Calculated properties

r²SCAN run on rhombohedral HgMn2GeO6 (R3, no. 146) (remark: doubtful) finished: hole effective mass m_h* harmonically averaged over directions = 3.045 m_e
PBEsol+D3 run on C22H12S2 (P21), +3% shear strain between [010] and [100] (remark: doubtful: the cells may differ in a second way, such as a distortion that only some of them made, so their differences needn't come from the stated change) finished: hole effective mass m_h* harmonically averaged over directions = 1.593 m_e